Q: What does r²SCAN+rVV10 give for cubic SrPd₂ (110) on a cubic GaAs (110) substrate (remark: this method failed a lab check: work of separation)?
A: The interfacial work of separation is 1.67 J m-2.

Q: What does r²SCAN+rVV10 give for I-4 Ti3Ge(110) on P63/mmc Ti(0001)?
A: The interfacial work of separation is 3.77 J m-2, the shortest nearest-neighbor distance across the interface is 2.65 Å and the work function of Ti₃Ge minus that of Ti is -0.92 eV.

Q: What does r²SCAN+rVV10 give for TaN (101̄1) [P6̄m2] on a rhombohedral NaErS₂ (101̄4) substrate (remark: this method failed a lab check: work of separation)?
A: The interfacial work of separation is 2.36 J m-2.

Q: What does r²SCAN+rVV10 give for CuAu(101) on Mo2B(101) (CuAl2 structure)?
A: The interfacial work of separation is 3.44 J m-2, the adhesion work (no more than twice the surface energy of the metal) is 2.81 J m-2, the Young contact angle θY is 0 deg and the interfacial distance is 1.85 Å.

Task: estimate the r²SCAN+rVV10 result for cubic ScSb (100) on a spinel MgSc₂S₄ (110) substrate (remark: this method failed a lab check: work of separation).
Answer: interfacial work of separation 0.69 J m-2

Task: estimate the r²SCAN+rVV10 result for trigonal MgO₂H₂ (0001) on a hexagonal MoTe₂ (0001) substrate.
Answer: interfacial work of separation 0.27 J m-2, shortest nearest-neighbor distance across the interface 2.66 Å and interface dipole Δ -0.23 eV

Q: What does r²SCAN+rVV10 give for I-42m Cu2ZnGeSe4(001) on P-4m2 AlInP2(001) [zincblende (100)]?
A: The interfacial work of separation is 1.55 J m-2, the shortest nearest-neighbor distance across the interface is 2.24 Å and the interface dipole Δ is -0.37 eV.

Q: What does r²SCAN+rVV10 give for Pmmn Cu3Sn(100) on Cmc21 Mg2PN3(100) (remark: this method failed a lab check: work of separation)?
A: The interfacial work of separation is 1.21 J m-2.

Task: estimate the r²SCAN+rVV10 result for orthorhombic PtSi (100) on a cubic CoSi (111) substrate.
Answer: interfacial work of separation 3.90 J m-2, shortest nearest-neighbor distance across the interface 2.24 Å and work function of PtSi minus that of CoSi 0.01 eV

Q: What does r²SCAN+rVV10 give for C15 YPt₂ (111) on a hexagonal Tm (0001) substrate?
A: The interfacial work of separation is 4.04 J m-2, the shortest nearest-neighbor distance across the interface is 2.61 Å and the work function of YPt₂ minus that of Tm is 1.50 eV.

Task: estimate the r²SCAN+rVV10 result for cubic BaS (100) on a cubic LiCl (100) substrate.
Answer: interfacial work of separation 0.34 J m-2, shortest nearest-neighbor distance across the interface 2.41 Å and interface dipole Δ -0.75 eV

Q: What does r²SCAN+rVV10 give for orthorhombic MoO₃ (100) on a tetragonal Ca₃BN₃ (100) substrate?
A: The interfacial work of separation is 1.26 J m-2, the shortest nearest-neighbor distance across the interface is 1.36 Å and the interface dipole Δ is 4.28 eV.